Computed values

With r2SCAN+rVV10, we obtain for a surface Ir atom (bonded to 9 Ir, and to C and Co of the adsorbate; 0.2 Å above the adsorbate-free surface's top heavy atom) beside intact adsorbed CoCp2 on bare Ir(111) surface (adsorption density 0.98 nm⁻²) (remark: partly dissociated, with a bond stretched by over 18%) a shortest bond length Ir-Ir of 2.71 Å, a longest bond length Ir-Ir of 2.83 Å, a bond length Ir-C (to the adsorbate) of 2.21 Å and a bond length Ir-Co (to the adsorbate) of 2.54 Å.